First-principles data

TiVO3 (#148); HSE; computed direct gap E_g^dir 1.66 eV
ClO (#2); r²SCAN+D4; computed direct gap E_g^dir 0.78 eV
MnNbO3 (P-1); r²SCAN+U; computed direct gap E_g^dir 0.97 eV
K6(CO3)2(O2) (#5), without spin polarization; r²SCAN; computed direct gap E_g^dir 3.02 eV
BeF2 (#152); GGA-PBE; computed direct gap E_g^dir 8.09 eV
BaCaZr2O6 (R3); r²SCAN; computed direct gap E_g^dir 4.49 eV
CsCl-type CaO; HSE; computed direct gap E_g^dir 4.82 eV [observed: CaO (NaCl type, Fm-3m): smallest direct gap 6.88 eV (single crystal, 2 K, direct gap at X point)]
Sr4CuO5 (#11); r²SCAN; computed direct gap E_g^dir 1.22 eV
Ag2BeSiO4 (#82); HSE; computed direct gap E_g^dir 3.08 eV
ErCu2ScTe4 (#10); HSE (remark: 4f levels left out); computed direct gap E_g^dir 1.12 eV
LiMgAs (#129); HSE; computed direct gap E_g^dir 2.10 eV
Na3Al5P6 (#157); HSE; computed direct gap E_g^dir 2.62 eV
LiCaNiF6 (#15); r²SCAN+U; computed direct gap E_g^dir 1.30 eV
Ti5Se3S3Cl8 (P3); HSE; computed direct gap E_g^dir 0.80 eV
alpha-Gd2S3; r²SCAN; computed direct gap E_g^dir 1.11 eV
K2PH2 (#8); HSE; computed direct gap E_g^dir 2.60 eV
NaSiON (#29); HSE; computed direct gap E_g^dir 5.64 eV
HgAu2S2 (#92); HSE; computed direct gap E_g^dir 1.76 eV
Li2ThN2 (#164); r²SCAN; computed direct gap E_g^dir 2.77 eV
Ba2CaGe2O7 (#113); r²SCANh; computed direct gap E_g^dir 5.29 eV; density ρ 4.50 g/cm³; decomposition energy (negative if stable) 26 meV atom⁻¹
Ba2HgWO6 (#87); HSE; computed direct gap E_g^dir 3.77 eV; density ρ 8.38 g/cm³; decomposition energy (negative if stable) 79 meV atom⁻¹
YAs (F-43m); HSE; computed direct gap E_g^dir 2.28 eV; density ρ 4.05 g/cm³; decomposition energy (negative if stable) 564 meV atom⁻¹ [observed: YAs (cubic, Fm-3m): density 5.59 g/cm³]
CaSiB2O6 (#1); HSE; computed direct gap E_g^dir 7.21 eV
ZnFe2Se4 (#121); r²SCAN; computed direct gap E_g^dir 1.13 eV